At the GGA-PBEsol level, MoMnFeAl in P4mm (+1.2% biaxial strain in the (100) plane) shows a min. optical phonon freq. at Γ (imag. as negative) of 122.7 cm⁻¹. According to MACE-MPA-0 (machine-learned potential), Sc$_4$TiO$_8$ in C2/m ((010)-plane biaxial strain: +0.75%) has an elastic strain energy of 1.028 meV per atom and an average in-plane stress (tensile positive) of 1.720 GPa.